{"compound": "K3AuHg2Pb2", "space_group": "C2/m", "method": "r2SCAN+rVV10", "shear modulus [GPa]": 10, "Young's modulus [GPa]": 25}
{"compound": "Ti6GaSn", "space_group": "P-3m1", "method": "DFT (PBE)", "shear modulus [GPa]": 29, "Young's modulus [GPa]": 82}
{"compound": "Hf2Re3Os", "space_group": "P63/mmc", "method": "r2SCAN meta-GGA", "shear modulus [GPa]": 82, "Young's modulus [GPa]": 225}
{"compound": "Tl2Zr(BO3)2", "space_group": "R-3m", "method": "r2SCAN+rVV10", "shear modulus [GPa]": 29, "Young's modulus [GPa]": 77}
{"compound": "Ca2Pb3O8", "space_group": "R-3m", "method": "r2SCAN+rVV10", "shear modulus [GPa]": 41, "Young's modulus [GPa]": 109}
{"compound": "L21 GdAg2In", "method": "r2SCAN meta-GGA", "shear modulus [GPa]": 25, "Young's modulus [GPa]": 69}
{"compound": "Cs2CdNiF6", "space_group": "Fm-3m", "method": "r2SCAN+U", "shear modulus [GPa]": 36, "Young's modulus [GPa]": 92}
{"compound": "Yb2CdPb", "space_group": "Fm-3m", "method": "r2SCAN meta-GGA", "shear modulus [GPa]": 23.9, "Young's modulus [GPa]": 61}